Simulation summary

crystal & symmetry & theory & mean Bader charge on lanthanum atoms [e] & mean Bader charge on vanadium atoms [e] & mean Bader charge on germanium atoms [e] \\
\hline
LaVGe & P4/nmm & r2SCAN meta-GGA & 1.10 & 0.65 & -1.74 \\